Calculated properties

compound; case; theory; remark; ¹¹⁵In quadrupole coupling C_Q (eQV_zz/h) [MHz]; electric-field-gradient (EFG) asymmetry η
amorphous In-Ga-Zn oxide (In:Ga:Zn = 3:1:1); "In atom (bonded to 5 O; 3.51 Å from the defect) at an O vacancy holding one H (charge +1; as H on metal; the missing O was bonded to 1 In and 3 Zn; nearest metals Zn at 2.0 Å, Zn at 2.1 Å, Zn at 2.4 Å, In at 2.5 Å and In at 3.0 Å)"; r²SCAN; "such values missed their lab check, which had only other elements; a learned potential made the glass; the sign means little, as η is near 1"; 150; 0.93